Relaxed structures from a DFT study of Se on P's site at the P core of the 90° Shockley partial in InP (F-43m)

They can include metastable forms and reference structures, such as a clean host or a free molecule. Learned potentials proposed many of the starting structures, and made any amorphous part.

The defect in the dipole's cell (In288P287Se, charge -2, net moment 1 μB), relaxed in r2SCAN:
576
Lattice="20.4103 -20.5032 0.021 22.9027 20.5032 -0.0398 0 0 16.707" pbc="T T T"
P 11.415 -10.7 0.014
In 21.085 -9.833 0.004
P 21.136 -7.273 0.006
P 28.299 -7.269 0.006
In 8.958 -6.373 0.012
In 23.545 -6.403 0.004
In 30.702 -6.444 0.021
P 30.779 -3.901 0.034
P 37.706 -3.928 0.005
P 8.861 -3.816 0.014
P 23.682 -3.846 0.006
In 3.975 -2.977 0.001
In 18.932 -2.998 0.001
In 26.089 -2.965 -0.001
P 19.355 -0.463 -0.005
P 26.451 -0.422 -0.006
In 8.193 0.407 0.034
P 36.857 2.891 -0.013
P 22.063 2.984 -0.005
P 29.306 2.986 0.01
In 17.377 3.895 -0.003
In 24.481 3.86 -0.001
P 17.444 6.436 0.001
P 24.597 6.418 -0.005
P 31.86 6.353 0.025
In 34.299 7.206 -0.021
In 19.834 7.281 -0.008
In 27.017 7.272 0.002
P 19.846 9.83 -0.009
P 27.053 9.833 -0.011
In 15.046 10.634 0.018
In 22.24 10.694 -0.017
In 29.476 10.683 -0.002
P 22.191 13.248 -0.027
P 29.446 13.246 -0.021
In 17.395 14.044 -0.009
In 24.592 14.107 -0.03
In 19.644 17.499 -0.029
P 3.554 -0.439 0.065
In 31.799 3.767 0.08
P 15.014 13.173 0.059
In 33.167 -3.061 0.177
In 14.544 0.591 0.2
P 33.729 -0.598 0.553
In 12.056 0.595 1.466
P 12.758 -3.728 1.93
P 36.004 -0.535 1.869
In 12.677 -6.309 2.028
P 29.924 -0.478 2.048
In 40.899 0.439 2.042
P 11.422 3.039 2.016
In 6.755 3.9 2.033
In 13.784 3.942 2.048
In 9.067 7.289 2.031
P 20.865 16.635 2.048
In 23.244 17.509 2.045
P 22.893 20.056 2.049
P 17.619 -17.516 2.082
In 20.023 -16.656 2.092
P 19.91 -14.098 2.091
P 27.085 -14.057 2.068
In 15.015 -13.291 2.095
In 22.314 -13.245 2.092
P 15.033 -10.704 2.092
P 22.286 -10.687 2.09
P 29.455 -10.674 2.077
In 31.869 -9.889 2.085
In 10.219 -9.779 2.106
In 17.458 -9.839 2.095
In 24.685 -9.821 2.092
P 31.862 -7.357 2.089
P 17.517 -7.269 2.102
P 24.721 -7.267 2.092
P 10.237 -7.188 2.098
In 19.943 -6.415 2.097
In 27.123 -6.417 2.09
P 20.092 -3.854 2.106
P 27.218 -3.864 2.086
P 5.236 -3.814 2.102
In 22.517 -2.975 2.095
In 29.615 -3.02 2.092
In 36.534 -3.016 2.079
In 7.657 -2.915 2.14
In 15.283 -2.938 2.062
P 15.902 -0.45 2.12
P 22.874 -0.43 2.1
In 4.798 0.433 2.131
In 18.275 0.415 2.112
In 25.292 0.461 2.077
P 4.393 2.979 2.071
P 18.504 2.971 2.085
P 25.673 3.003 2.094
In 35.535 3.668 2.066
In 20.895 3.849 2.09
In 28.128 3.85 2.109
P 35.498 6.287 2.063
P 21.005 6.406 2.083
P 28.226 6.415 2.095
P 13.84 6.475 2.079
In 30.671 7.235 2.121
In 16.247 7.259 2.087
In 23.404 7.28 2.084
P 16.252 9.801 2.098
P 23.44 9.839 2.075
P 30.705 9.821 2.087
In 18.642 10.66 2.083
In 25.848 10.704 2.076
P 18.6 13.205 2.077
P 25.819 13.264 2.064
In 20.981 14.086 2.065
In 28.235 14.13 2.069
In 34.239 -6.495 2.182
P 33.009 2.845 2.185
P 34.193 -3.966 2.306
P 7.252 -0.375 2.253
In 32.319 0.331 2.454
P 12.32 -0.423 3.856
In 37.232 0.409 3.931
In 11.651 -2.89 4.089
P 39.7 -0.437 4.096
In 28.812 0.429 4.11
P 14.918 2.969 4.123
P 36.87 2.957 4.139
P 7.874 3.108 4.145
In 39.29 3.833 4.127
In 10.265 3.943 4.115
P 10.258 6.485 4.122
P 24.46 16.649 4.138
In 19.668 17.524 4.125
P 21.229 -17.518 4.181
In 23.626 -16.66 4.184
P 16.282 -14.106 4.177
P 23.508 -14.105 4.18
In 18.697 -13.251 4.179
In 25.902 -13.248 4.174
P 11.421 -10.691 4.189
P 18.68 -10.689 4.179
P 25.858 -10.696 4.177
In 28.256 -9.866 4.17
In 13.834 -9.781 4.17
In 21.093 -9.833 4.179
P 21.144 -7.275 4.18
P 28.256 -7.327 4.177
P 13.863 -7.193 4.152
In 30.67 -6.582 4.177
In 16.313 -6.375 4.186
In 23.55 -6.403 4.179
In 9.039 -6.242 4.189
P 30.647 -4.065 4.155
P 37.729 -3.897 4.155
P 16.43 -3.811 4.197
P 23.687 -3.848 4.18
P 9.075 -3.635 4.198
In 3.955 -2.987 4.182
In 18.897 -2.976 4.191
In 26.093 -2.98 4.174
P 3.566 -0.444 4.178
P 26.416 -0.432 4.177
In 1.162 0.435 4.158
In 14.716 0.395 4.198
In 21.747 0.438 4.216
P 22.069 2.987 4.181
P 29.341 2.954 4.197
In 17.309 3.82 4.164
In 24.483 3.869 4.179
P 31.877 6.331 4.218
P 17.411 6.376 4.171
P 24.606 6.431 4.173
In 19.804 7.245 4.17
In 34.307 7.218 4.15
In 12.656 7.292 4.169
In 27.025 7.299 4.174
P 12.648 9.829 4.172
P 19.835 9.798 4.166
P 27.078 9.866 4.164
In 15.058 10.621 4.188
In 22.227 10.677 4.164
In 29.504 10.739 4.163
P 15.041 13.155 4.215
P 22.187 13.231 4.153
P 29.515 13.32 4.152
In 17.407 14.061 4.16
In 24.585 14.096 4.151
P 19.329 -0.441 4.255
In 31.859 3.735 4.277
In 32.951 -3.119 4.382
In 8.367 0.591 4.383
P 32.265 -0.634 5.009
In 10.849 0.589 5.654
P 30.229 -0.621 5.971
P 36.246 -0.485 6.072
In 29.614 -3.109 6.231
In 36.542 -3.033 6.225
In 40.889 0.437 6.179
P 11.43 3.04 6.179
In 13.819 3.86 6.226
In 28.123 3.864 6.25
P 13.834 6.416 6.242
P 35.559 6.399 6.244
In 9.068 7.284 6.224
P 18.607 13.197 6.237
P 25.81 13.249 6.24
In 20.985 14.092 6.238
In 28.224 14.109 6.235
P 20.867 16.645 6.215
In 23.247 17.522 6.226
P 22.912 20.074 6.215
P 17.612 -17.516 6.265
In 20.022 -16.661 6.272
P 19.907 -14.101 6.272
P 27.083 -14.061 6.278
In 15.073 -13.232 6.265
In 22.314 -13.249 6.271
P 15.056 -10.662 6.256
P 22.284 -10.689 6.271
P 29.455 -10.674 6.263
In 31.862 -9.867 6.286
In 10.222 -9.775 6.275
In 17.482 -9.821 6.266
In 24.683 -9.823 6.263
P 17.535 -7.26 6.261
P 24.719 -7.269 6.269
P 31.857 -7.329 6.291
P 10.237 -7.185 6.276
In 34.257 -6.528 6.316
In 19.96 -6.408 6.269
In 27.124 -6.436 6.268
In 12.677 -6.308 6.265
P 20.111 -3.853 6.267
P 27.212 -3.884 6.268
P 5.215 -3.842 6.262
P 12.746 -3.723 6.272
In 22.535 -2.978 6.274
In 7.625 -2.922 6.266
In 15.251 -2.92 6.309
P 7.005 -0.433 6.318
P 22.934 -0.437 6.286
In 4.638 0.428 6.304
In 18.107 0.426 6.331
In 25.338 0.465 6.283
P 4.382 2.986 6.262
P 18.474 2.97 6.263
P 25.679 3.01 6.267
In 20.878 3.839 6.263
In 35.658 3.832 6.252
In 6.754 3.892 6.261
P 20.995 6.399 6.261
P 28.227 6.426 6.261
In 16.234 7.235 6.259
In 23.397 7.273 6.258
In 30.664 7.268 6.272
P 16.253 9.778 6.267
P 23.435 9.831 6.253
P 30.702 9.843 6.255
In 18.641 10.65 6.251
In 25.844 10.692 6.251
P 34.223 -3.991 6.376
P 15.648 -0.381 6.428
P 33.235 2.924 6.367
In 33.933 0.435 6.627
P 10.581 -0.439 8.029
In 29.126 0.443 8.221
In 37.386 0.381 8.164
In 28.283 -9.807 8.348
P 13.901 -7.236 8.33
P 37.725 -3.934 8.302
In 11.278 -2.908 8.263
P 39.785 -0.456 8.287
P 26.64 -0.425 8.282
P 36.885 2.923 8.329
P 7.932 2.984 8.327
P 29.391 2.989 8.306
P 14.997 3.105 8.339
In 39.292 3.84 8.326
In 10.291 3.899 8.279
P 10.253 6.446 8.306
P 24.595 6.422 8.35
In 34.315 7.24 8.339
In 12.654 7.259 8.329
In 19.83 7.285 8.348
P 12.646 9.801 8.345
P 19.844 9.833 8.346
P 27.053 9.834 8.343
In 22.239 10.697 8.341
In 29.474 10.689 8.346
P 22.193 13.25 8.332
P 29.446 13.251 8.332
In 17.411 14.027 8.323
In 24.594 14.109 8.33
P 24.474 16.663 8.318
In 19.665 17.492 8.305
P 21.22 -17.519 8.367
In 23.614 -16.655 8.368
P 16.281 -14.098 8.361
P 23.513 -14.094 8.362
In 18.699 -13.244 8.363
In 25.895 -13.195 8.351
P 11.422 -10.674 8.371
P 18.68 -10.68 8.36
P 25.878 -10.645 8.354
In 13.848 -9.809 8.353
In 21.095 -9.824 8.36
P 21.149 -7.263 8.362
P 28.315 -7.254 8.359
In 8.959 -6.371 8.368
In 16.342 -6.402 8.356
In 23.56 -6.395 8.361
In 30.721 -6.422 8.374
P 30.799 -3.859 8.358
P 8.861 -3.815 8.37
P 16.493 -3.847 8.353
P 23.714 -3.834 8.362
In 3.979 -2.977 8.362
In 18.94 -2.991 8.364
In 26.128 -2.958 8.358
P 19.367 -0.456 8.361
P 3.563 -0.438 8.431
In 1.14 0.431 8.377
In 8.193 0.408 8.391
In 21.775 0.437 8.363
P 22.063 2.988 8.354
In 31.878 3.799 8.388
In 17.372 3.899 8.354
In 24.48 3.866 8.352
P 17.44 6.44 8.354
P 31.881 6.377 8.355
In 27.016 7.273 8.351
In 15.056 10.6 8.354
P 15.037 13.136 8.372
In 33.222 -3.113 8.529
In 14.539 0.593 8.558
P 34.01 -0.655 9.008
In 12.053 0.596 9.822
P 36.004 -0.624 10.057
P 12.759 -3.726 10.285
P 27.084 -14.052 10.425
In 22.315 -13.241 10.45
P 15.039 -10.699 10.447
P 22.293 -10.681 10.447
P 29.449 -10.668 10.436
In 31.855 -9.873 10.449
In 24.693 -9.81 10.448
P 24.739 -7.255 10.447
In 27.141 -6.396 10.445
In 12.679 -6.306 10.386
P 27.267 -3.839 10.447
In 36.557 -3.126 10.403
In 15.284 -2.935 10.417
P 30.04 -0.453 10.412
P 22.977 -0.426 10.437
In 25.439 0.44 10.401
In 40.851 0.436 10.415
P 4.395 2.981 10.43
P 11.421 3.039 10.371
P 18.502 2.978 10.44
P 25.7 2.995 10.423
In 35.544 3.682 10.417
In 28.153 3.824 10.42
In 6.756 3.904 10.389
In 13.782 3.942 10.403
In 20.893 3.856 10.444
P 35.507 6.295 10.416
P 21.002 6.413 10.439
P 28.239 6.397 10.426
P 13.84 6.475 10.435
In 9.065 7.294 10.388
In 16.247 7.259 10.444
In 23.403 7.283 10.439
P 23.439 9.841 10.432
P 30.705 9.829 10.432
In 18.638 10.664 10.436
In 25.849 10.702 10.431
P 18.592 13.211 10.429
P 25.818 13.262 10.422
In 20.976 14.088 10.42
In 28.234 14.128 10.426
P 20.853 16.639 10.403
In 23.234 17.513 10.402
P 22.858 20.059 10.406
P 17.615 -17.516 10.453
In 20.022 -16.655 10.457
P 19.909 -14.097 10.452
In 15.024 -13.285 10.452
In 10.222 -9.776 10.467
In 17.465 -9.834 10.451
P 17.527 -7.264 10.457
P 31.844 -7.334 10.462
P 10.238 -7.185 10.455
In 34.264 -6.613 10.505
In 19.955 -6.408 10.453
P 5.236 -3.815 10.461
P 20.118 -3.847 10.461
In 22.549 -2.966 10.452
In 29.675 -3.002 10.452
In 7.657 -2.915 10.497
P 15.902 -0.447 10.475
In 4.802 0.435 10.496
In 18.272 0.422 10.468
P 33.008 2.93 10.524
In 30.673 7.248 10.452
P 16.25 9.8 10.453
P 34.247 -4.1 10.59
P 7.255 -0.375 10.612
In 32.403 0.438 10.618
P 12.319 -0.423 12.211
In 11.65 -2.89 12.444
P 39.572 -0.452 12.419
P 21.23 -17.518 12.539
In 23.627 -16.655 12.541
P 16.256 -14.139 12.536
P 23.512 -14.098 12.536
In 18.675 -13.268 12.538
In 25.906 -13.232 12.53
P 11.424 -10.702 12.545
P 18.675 -10.702 12.534
P 25.871 -10.677 12.533
In 13.834 -9.787 12.528
In 21.089 -9.837 12.535
In 28.268 -9.828 12.529
P 21.153 -7.276 12.535
P 28.282 -7.281 12.538
P 13.865 -7.198 12.506
In 16.315 -6.377 12.54
In 23.561 -6.395 12.535
In 9.038 -6.244 12.546
P 37.707 -3.906 12.53
P 16.436 -3.812 12.547
P 23.723 -3.839 12.535
In 3.946 -2.988 12.537
In 18.903 -2.974 12.536
In 26.138 -2.963 12.547
P 3.549 -0.445 12.531
P 26.539 -0.423 12.531
In 37.025 0.311 12.5
In 1.139 0.431 12.514
In 21.781 0.433 12.533
P 36.811 2.889 12.496
P 14.919 2.97 12.476
P 22.082 2.985 12.522
P 29.325 2.988 12.541
P 7.876 3.108 12.499
In 17.309 3.827 12.52
In 39.238 3.792 12.493
In 10.265 3.944 12.47
In 24.501 3.858 12.516
P 17.409 6.384 12.531
P 24.614 6.421 12.517
P 10.257 6.485 12.475
In 34.312 7.204 12.518
In 12.654 7.294 12.522
In 19.802 7.252 12.527
In 27.036 7.281 12.514
P 12.645 9.831 12.524
P 19.828 9.807 12.523
P 27.082 9.852 12.511
In 22.223 10.68 12.519
In 29.505 10.731 12.518
P 22.178 13.235 12.51
P 29.516 13.313 12.506
In 17.395 14.056 12.519
In 24.578 14.096 12.506
P 24.448 16.65 12.495
In 19.641 17.522 12.479
In 30.684 -6.474 12.554
P 30.707 -3.928 12.565
P 9.075 -3.637 12.554
P 19.353 -0.44 12.592
In 14.713 0.396 12.551
In 28.978 0.444 12.573
In 31.8 3.797 12.624
P 31.866 6.373 12.556
In 15.059 10.61 12.553
P 15.035 13.138 12.588
In 33.108 -3.213 12.669
Se 33.504 -0.615 12.708
In 8.369 0.592 12.739
In 10.851 0.591 14.009
In 40.803 0.405 14.52
P 11.432 3.04 14.532
P 17.588 -17.536 14.617
In 20 -16.674 14.622
P 19.898 -14.111 14.625
P 27.084 -14.059 14.63
In 15.016 -13.292 14.622
In 22.306 -13.25 14.624
P 15.035 -10.706 14.609
P 22.286 -10.688 14.624
P 29.454 -10.67 14.615
In 31.857 -9.856 14.632
In 10.222 -9.783 14.63
In 17.46 -9.846 14.619
In 24.686 -9.811 14.617
P 17.526 -7.279 14.612
P 24.734 -7.254 14.625
P 31.853 -7.32 14.641
P 10.237 -7.192 14.63
In 19.951 -6.419 14.618
In 27.139 -6.392 14.629
In 12.676 -6.312 14.617
P 20.106 -3.862 14.612
P 5.213 -3.846 14.613
P 27.272 -3.837 14.64
P 12.747 -3.726 14.624
In 22.532 -2.984 14.614
In 36.576 -2.973 14.629
In 7.622 -2.924 14.618
P 36.029 -0.524 14.634
P 22.931 -0.443 14.616
In 25.337 0.457 14.598
P 4.385 2.985 14.613
P 18.481 2.969 14.611
P 25.674 3.004 14.615
In 35.541 3.664 14.625
In 20.887 3.836 14.607
In 6.756 3.893 14.613
In 13.822 3.86 14.579
In 28.114 3.866 14.626
P 35.508 6.283 14.602
P 13.836 6.415 14.592
P 21 6.397 14.61
P 28.224 6.427 14.615
In 16.233 7.244 14.621
In 9.068 7.288 14.575
In 23.405 7.266 14.605
In 30.662 7.261 14.64
P 16.247 9.789 14.641
P 23.436 9.825 14.603
P 30.701 9.838 14.613
In 18.635 10.659 14.611
In 25.847 10.683 14.599
P 18.591 13.206 14.606
P 25.809 13.242 14.59
In 20.97 14.098 14.594
In 28.223 14.104 14.588
P 20.841 16.651 14.575
In 23.224 17.524 14.578
P 22.857 20.072 14.554
In 34.251 -6.511 14.691
In 29.673 -2.956 14.671
In 15.252 -2.921 14.658
P 7.003 -0.435 14.668
P 30.156 -0.439 14.662
In 4.636 0.427 14.65
In 18.115 0.424 14.667
P 33.033 2.881 14.705
P 34.25 -3.99 14.768
P 15.653 -0.383 14.775
In 32.696 0.328 15.047
P 10.582 -0.439 16.382
In 11.278 -2.909 16.614
In 37.329 0.326 16.587
In 10.293 3.899 16.631
P 21.217 -17.524 16.71
In 23.61 -16.66 16.716
P 16.266 -14.113 16.712
P 23.509 -14.099 16.711
In 18.683 -13.254 16.713
In 25.891 -13.2 16.702
P 18.67 -10.69 16.712
P 25.871 -10.653 16.706
In 13.837 -9.825 16.702
In 28.275 -9.817 16.701
P 13.895 -7.249 16.68
In 16.335 -6.411 16.704
P 16.486 -3.855 16.702
P 39.767 -0.456 16.669
In 1.127 0.425 16.704
In 21.758 0.436 16.691
In 28.873 0.449 16.651
P 7.934 2.984 16.678
P 15.001 3.104 16.691
In 39.252 3.823 16.672
P 10.255 6.446 16.655
In 12.656 7.258 16.677
P 12.649 9.798 16.684
P 24.47 16.661 16.66
